Crystal & Symmetry & System & Method & Remark & Result \\
\hline
Ca-Zn-Al compound Ca$_2$Zn$_3$Al & Cm & (010) face, 6.7 Å thick & DFT-r2SCAN & - & surface energy 1.04 J/m² \\
Co2Pt5Ni3 & C2/m & (100) surface, 8.1 Å film & DFT-r2SCAN & - & magnetic moment 0.91 μB per atom \\
Hf-Sn compound Hf$_2$Sn & I4/mmm & (001) face, 14.4 Å thick & rev-vdW-DF2 & - & density of states within about 0.2 eV of the Fermi level 1.181 states/eV per atom \\
Ti-Pt-Al compound Ti$_2$PtAl$_3$ & P6$_3$/mmc & (10$\bar{1}$0) face, 8.9 Å thick & DFT-PBEsol & - & mean distance to the nearest neighbour 2.602 Å; distance between the film's outermost nuclei 7.747 Å; shortest distance between two atoms 2.421 Å \\
Mn$_4$As$_6$S$_3$ & R3m & $\mathrm{Si_{As}}$ center (site 2 of 4), substitution level 1/12 & rMS-RPBEl & - & density of states within about 0.4 eV of the Fermi level 0.440 states/eV per atom \\
NaPS$_3$ & P2$_1$/m & $\mathrm{As_{S}}$ center (site 3 of 5), substitution level 1/24 & PBE0 & - & theoretical widest gap near the Fermi level 2.454 eV; theoretical gap between filled and empty levels 2.454 eV; net spin moment of the cell 1 μB; largest spin moment on one atom 0.347 μB \\
Cd$_2$OS & P3m1 & neutral $\mathrm{V_{Cd}}$ center (next to 3 O and 1 S), 36-atom supercell & DFT-PBEsol & doubtful & net spin moment of the cell 0.197 μB; largest spin moment on one atom 0.019 μB \\
Ba-Au-In compound BaAuIn$_3$ & I4mm & - & r2SCAN+D3(BJ) & - & density of states within about 0.2 eV of the Fermi level 0.377 states/eV per atom \\
Zr4AlAs & P4/mcc & - & DFT-r2SCAN & - & density of states within about 0.4 eV of the Fermi level 0.599 states/eV per atom \\
lithium barium ruthenium oxide (LiBa$_2$RuO$_6$) & Fm$\bar{3}$m & (110) face, 11.3 Å thick & DFT-HSE06 & doubtful: it includes the strain energy of another functional's geometry & surface energy 0.38 J/m² \\
Mg-Au-In compound Mg$_3$Au$_2$In & Pmc2$_1$ & neutral $\mathrm{V_{In}}$ center, 24-atom supercell & DFT-HSE06 & - & density of states within about 0.4 eV of the Fermi level 0.290 states/eV per atom \\
francium lithium mercury selenide (FrLiHgSe$_2$) & I$\bar{4}$m2 & - & DFT-HSE06 & - & theoretical band gap 1.67 eV \\
Co-Ni-Cu compound Co$_5$NiCu$_4$ & P3m1 & $\mathrm{Ir_{Co}}$ center (site 1 of 5), 20% Ir substitution & DFT-r2SCAN & - & density of states within about 0.4 eV of the Fermi level 0.728 states/eV per atom; spin polarisation near the Fermi level -46.38 %; net spin moment of the cell 8.102 μB; largest spin moment on one atom 1.961 μB \\
ordered Cd$_{0.2}$Zn$_{0.8}$S$_{0.8}$Se$_{0.2}$ & I$\bar{4}$m2 & (100) face, 5.8 Å thick & DFT-HSE06 & - & theoretical band gap 2.93 eV \\
In$_6$N$_3$PAs$_2$ & Cm & neutral $\mathrm{In_{As}}$ center (site 2 of 2), vs. pure elements, 36 atoms/cell & DFT-PBEsol & - & formation energy 1.57 eV \\
D019 Ti$_3$In & P6$_3$/mmc & - & DFT-HSE06 & - & density of states within about 0.4 eV of the Fermi level 0.676 states/eV per atom \\
Zr-Ir-Ga compound Zr$_4$IrGa & P4/mcc & neutral $\mathrm{V_{Ga}}$ center, 24-atom supercell & DFT-r2SCAN & - & mean outward shift of the defect site's first shell of neighbours 0.002 Å; largest shift of a host atom 0.051 Å \\
TaIr & Pmma & (100) surface, 20.6 Å film & DFT-r2SCAN & - & density of states within about 0.2 eV of the Fermi level 0.641 states/eV per atom \\
barium scandium phosphide (BaScP) & P4/nmm & neutral $\mathrm{Sc_{Ba}}$ center, vs. pure elements, 24 atoms/cell & DFT (LDA) & doubtful: it includes the strain energy of another functional's geometry & formation energy 1.52 eV \\
tantalum hydride (TaH$_2$) & - & thin film exposing the (111) face, thickness t ≈ 10 Å & DFT-r2SCAN & - & work function 4.07 eV \\
Sr$_2$ZnAsBi & P2$_1$/m & neutral $\mathrm{Ar_{i}}$ center, 30-atom supercell & DFT-r2SCAN & - & largest shift of a host atom 0.723 Å \\
Sc$_8$C$_3$O & R$\bar{3}$m & $\mathrm{In_{Sc}}$ center (next to 3 C), substitution level 1/16 & r2SCAN+SOC & doubtful: it includes the strain energy of another functional's geometry & substitution energy 1.54 eV \\
InSb$_2$O$_4$Br & P4/mmm & neutral $\mathrm{V_{In}}$ center, vs. pure elements, 32 atoms/cell & DFT-r2SCAN & - & formation energy 6.28 eV \\
barium calcium zinc antimonide (BaCaZnSb$_2$) & Cmc2$_1$ & neutral $\mathrm{V_{Sb}}$ center (8-fold site), vs. pure elements, 30 atoms/cell & PET-OMAD-S (machine-learned potential) & - & formation energy 2.50 eV \\